We ran B2GP-PLYP-D3(BJ)//ωB97X-D3(BJ) on WHF₃⁺ formation from gas-phase WHF₄ (e⁻ + WHF₄ → WHF₃⁺ + F + 2e⁻) (remark: not checked against measurements) and found that its thermochemical threshold energy at 0 K is 13.51 eV.

We ran B2GP-PLYP-D3(BJ)//ωB97X-D3(BJ) on PO⁻ formation by electron attachment to gas-phase POI with loss of a neutral iodine atom (remark: not checked against measurements) and found that its thermochemical threshold energy at 0 K is 1.23 eV.

We ran PBE0-D3(BJ)//ωB97X-D3(BJ) on the gas-phase dissociative ionization e⁻ + GaMe2(CH2Ph) → GaMe(CH2Ph)⁺ + CH3 + 2 e⁻ (remark: not checked against measurements) and found that its thermochemical threshold energy at 0 K is 8.86 eV.

When the gas-phase dissociative ionization e⁻ + MeNH2 → CH2NH2⁺ + H + 2 e⁻ (parent molecule: methylamine) is calculated with CCSD(T)//ωB97X-D3(BJ), the thermochemical threshold energy at 0 K is 10.16 eV.

We ran B2GP-PLYP-D3(BJ)//ωB97X-D3(BJ) on Al(OH)₂⁻ formation by electron attachment to gas-phase AlCl(OH)₂ with loss of a neutral chlorine atom (remark: not checked against measurements) and found that its thermochemical threshold energy at 0 K is 3.71 eV.

When the gas-phase dissociative electron attachment e⁻ + FeCpH → FeH + Cp⁻ is calculated with r2SCAN-D4//ωB97X-D3(BJ) (remark: not checked against measurements), the thermochemical threshold energy at 0 K is 1.99 eV.

When the gas-phase ion-pair formation e⁻ + RhCp(CO)2 → Rh(CO)2⁺ + Cp⁻ + e⁻ is calculated with PBE0-D3(BJ)//ωB97X-D3(BJ) (remark: not checked against measurements; a ground state's spin is unsure), the thermochemical threshold energy at 0 K is 9.82 eV.

We ran CCSD(T)//ωB97X-D3(BJ) on the gas-phase ion-pair formation e⁻ + Nb(NtBu)H2 → NbH2⁻ + NtBu⁺ (rearranged) + e⁻ (remark: not checked against measurements; some of this molecule's thresholds have a large triples correction) and found that its thermochemical threshold energy at 0 K is 11.15 eV.

When ZrF₃⁺ formation from gas-phase ZrF₄ (e⁻ + ZrF₄ → ZrF₃⁺ + F + 2e⁻) is calculated with B2GP-PLYP-D3(BJ)//ωB97X-D3(BJ) (remark: not checked against measurements), the thermochemical threshold energy at 0 K is 14.65 eV.

We ran r2SCAN-D4//ωB97X-D3(BJ) on the gas-phase dissociative ionization e⁻ + As(OH)3 → As(OH)2 + OH⁺ + 2 e⁻ (remark: not checked against measurements) and found that its thermochemical threshold energy at 0 K is 16.78 eV.

When the gas-phase dissociative ionization e⁻ + CuCl(NMe3) → Cu(NMe3)⁺ + Cl + 2 e⁻ is calculated with r2SCAN-D4//ωB97X-D3(BJ) (remark: not checked against measurements), the thermochemical threshold energy at 0 K is 10.83 eV.

We ran CCSD(T)//ωB97X-D3(BJ) on dissociative electron capture by gaseous MgCl(SH) to form the MgCl⁻ anion and neutral SH (remark: not checked against measurements) and found that its thermochemical threshold energy at 0 K is 1.96 eV.